Calculated properties

compound & case & theory & remark & result \\
\hline
uncovered (100) face of Si$_{0.5}$Ge$_{0.5}$, reconstructed into asymmetric dimers with primitive (2×2) periodicity & Cl atom (bonded to Si, and to Si of the surface) of intact adsorbed SiMe3Cl, adsorbate coverage of 0.82 per nm² & r2SCAN+rVV10 & one random arrangement of the alloy; at best metastable, as a reacted form is lower & interatomic distance between bonded Cl and Si atoms 2.16 Å; Cl–Si(surf) bond length 2.48 Å; vertical distance above the highest heavy atom of the adsorbate-free surface 1.4 Å \\
bare Al(111) slab & Cl atom (bonded to Si) of intact adsorbed SiHCl3, adsorbate coverage of 0.91 per nm² & r2SCAN+rVV10 & partly dissociated, with a bond stretched by over 18%; at best metastable, as a reacted form is lower & interatomic distance between bonded Cl and Si atoms 2.07 Å; vertical distance above the highest heavy atom of the adsorbate-free surface 4.1 Å \\
TiN(111) slab capped by a complete O plane in place of the next N plane, with one O–H bond per three capping O atoms & Cl atom (in Cl5Si2; bonded to Si; one of 5 alike) of the adsorbed product of the step O-H* + Si2Cl6 → O-Si(SiCl3)Cl2* + HCl (SiCl3 = trichlorosilyl), adsorbate coverage of 1.08 per nm² & r2SCAN+rVV10 & an idealized termination; the product may have lower forms & interatomic distance between bonded Cl and Si atoms 2.05 Å; vertical distance above the highest heavy atom of the adsorbate-free surface 4.9 Å \\